Simulation summary

Compound; Case; Functional; Remark; Result
(-111)-oriented monoclinic ZrO2 with a bare surface; "band of the antisymmetric deformation of CH3 bonded to N (mixed with the umbrella of CH3 bonded to N; the higher in wavenumber of 2 such; 2 modes per cell) at the reacting site after the step SiMe3(NMe2) → SiMe3* + NMe2*, supercell cross-section 1.3 nm²"; DFT (PBEsol); "not checked against measurements; the product may have lower forms; rough, from few k-points"; total in-plane IR intensity per cell (both components added) 13 km/mol
OH/H-terminated Ge(100)-(2×1) (one of each per dimer, all OH on the same side of the dimer row); band of the Ge-O stretch of OH bonded to Ge (3 modes per cell) at the reacting site before the step O-H* + Hf(NEtMe)4 → O-Hf(NEtMe)3* + HNEtMe, supercell cross-section 1.3 nm²; r2SCAN+rVV10; not checked against measurements; infrared band strength per cell for out-of-plane polarisation 76 km/mol
alpha-cristobalite SiO2 (101) surface carrying 4.9 × 10¹⁴ single silanols/cm²; "band of the bend of NH bonded to Hf and N (mixed with the rock of CH3 bonded to N; the higher in wavenumber of 2 such; one mode per cell) at the reacting site after the step O-HfCl3* + Me2NNH2 → O-HfCl2(NHNMe2)* + HCl (earlier: HfCl4 binds at O-H and loses Cl as HCl), supercell cross-section 1.6 nm²"; r2SCAN+rVV10; "not checked against measurements; the product may have lower forms"; infrared band strength per cell for out-of-plane polarisation 1.6 km/mol
(110)-oriented silicon with hydrogen surface termination outside the reaction site; band of the Si-H stretch of SiH bonded to Ge and two Si (one mode per cell) beside the reacting site before the step AsH3(g) → AsH2* + H* (at two bonded surface atoms (bare Ge and bare Ge)), supercell cross-section 1.3 nm²; DFT (PBEsol); not checked against measurements; infrared band strength per cell for out-of-plane polarisation 6.7 km/mol
amorphous InGaZnO4 with 6.9 OH per nm²; band of the antisymmetric deformation of CH3 bonded to C (2 modes per cell) at the reacting site before the step O-H* + O-ZnEt* → (O)2Zn* + C2H6 (earlier: ZnEt2 binds at O-H and loses Et as C2H6), 1.2 nm² cell; DFT (PBEsol); "not checked against measurements; one small patch, and a learned potential made the glass; rough, from few k-points"; total in-plane IR intensity per cell (both components added) 8.0 km/mol
hydroxylated α-Al2O3(0001) slab bearing 15.3 bridging OH per square nanometer of surface; "band of the rock of CH3 bonded to Al (the higher in wavenumber of 2 such; 2 modes per cell) at the reacting site after the step O-SiMe3* + AlMe3 → O-AlMe2* + SiMe4 (earlier: SiMe3(NMe2) binds at O-H and loses NMe2 as HNMe2), supercell cross-section 1.4 nm²"; DFT (PBEsol); "not checked against measurements; the product may have lower forms"; infrared band strength per cell for out-of-plane polarisation 18 km/mol
clean Si0.5Ge0.5(001)-2×1; "band of the Si-C stretch of CH3 bonded to Si (mixed with the wag of SiH2 bonded to C and Si; one mode per cell) at the reacting site after the step SiH3CH3(g) → SiH2CH3* + H* (at the two atoms of one dimer (bare Si and bare Si)), supercell cross-section 2.5 nm²"; DFT (PBEsol); "not checked against measurements; the product may have lower forms; rough, from few k-points"; total in-plane IR intensity per cell (both components added) 7.8 km/mol
bare molybdenum (110) substrate; band of the Ti-Cl stretch of Cl bonded to Mo and Ti (one mode per cell) at the reacting site before the step TiCl2* → TiCl* + Cl* (earlier: TiCl4 dissociates at its bond to Cl, then the fragment gives Cl to the face), supercell cross-section 1.1 nm²; rev-vdW-DF2; not checked against measurements; infrared band strength per cell for out-of-plane polarisation 1.7 km/mol
hydroxylated monoclinic HfO2(001), with 7.6 bridging OH per nm²; "band of the rock of CH3 bonded to Si (the 3rd highest in wavenumber of 3 such; one mode per cell) at the reacting site after the step O-H* + SiMe3(NMe2) → O-SiMe3* + HNMe2, 1.1 nm² cell"; rev-vdW-DF2; "not checked against measurements; the product may have lower forms"; infrared band strength per cell for out-of-plane polarisation 0.1 km/mol
bare ruthenium (0001) substrate; band of the symmetric C-H stretch of CH3 bonded to three Ru (one mode per cell) at the reacting site after the step AlMe2(OiPr) → AlMe(OiPr)* + Me*, supercell cross-section 1.0 nm²; DFT (PBEsol); "not checked against measurements; the product may have lower forms"; infrared band strength per cell for out-of-plane polarisation 0.0 km/mol
hydroxylated h-La2O3(0001) (10.0 OH nm⁻²); "band of the bend of OH bonded to three La (mixed with the bend of OH bonded to Hf and two La; the 3rd highest in wavenumber of 3 such; 6 modes per cell) at the reacting site after the step O-H* + HfCl4 → O-HfCl3* + HCl, supercell cross-section 1.2 nm²"; rev-vdW-DF2; "not checked against measurements; one of several forms of this termination; the product may have lower forms; less sure, as it couples to atoms that were held"; infrared band strength per cell for out-of-plane polarisation 6.2 km/mol
NH2/H-terminated AlN(10-10) (one NH2 on each surface Al, one H on each surface N); "band of the wag of NH2 bonded to Al and Hf (mixed with the bend of NH bonded to three Al; one mode per cell) at the reacting site after the step N-H* + N-Hf(NH2)3* → (N)2Hf(NH2)2* + NH3 (earlier: HfCl4 binds at N-H and loses Cl as HCl, then NH3 replaces the grafted group's Cl with NH2, releasing HCl (three times)), supercell cross-section 0.9 nm²"; DFT (PBEsol); "not checked against measurements; the product may have lower forms"; infrared band strength per cell for out-of-plane polarisation 0.4 km/mol
β-Si3N4(0001) with 6.0 NH2 and 6.0 NH per nm²; band of the rock of NH2 bonded to Si (one mode per cell) at the reacting site after the step N-H* + SiH3(NiPr2) → N-SiH3* + HNiPr2, 1.5 nm² cell; DFT (PBEsol); "not checked against measurements; the product may have lower forms"; infrared band strength per cell for out-of-plane polarisation 0.0 km/mol
4H-SiC(0001) passivated with one OH group per surface silicon; "band of the Si-O stretch of OH bonded to Si (the lower in wavenumber of 2 such; 10 modes per cell) at the reacting site before the step O-H* + HfCl4 → O-HfCl3* + HCl, supercell cross-section 1.0 nm²"; DFT (PBEsol); "not checked against measurements; an idealized termination; rough, from few k-points"; total in-plane IR intensity per cell (both components added) 240 km/mol
H2S/zb-ZnS(110) (one molecule per top-layer Zn, 1/3 dissociated into SH and H); "band of the bend of SH bonded to three Zn (the lower in wavenumber of 2 such; one mode per cell) at the reacting site before the step S-H* + HfCl4 → S-HfCl3* + HCl, supercell cross-section 1.2 nm²"; rev-vdW-DF2; not checked against measurements; infrared band strength per cell for out-of-plane polarisation 1.1 km/mol
bare Ir(111); band of the C-H stretch of CH bonded to two C and Pt (2 modes per cell) at the reacting site after the step Pt(MeCp)Me3 → C9H15Pt* + H* (Pt(MeCp)Me3 dissociates at a C-H bond of the ring's methyl), 1.0 nm² cell; r2SCAN+rVV10; "not checked against measurements; the product may have lower forms"; infrared band strength per cell for out-of-plane polarisation 0.2 km/mol